r2SCAN meta-GGA run on orthorhombic InVO4 finished: static dielectric constant used in the polaron calculation = 8.9
r2SCAN meta-GGA run on NaCaP in Amm2 finished: static dielectric constant used in the polaron calculation = 17.5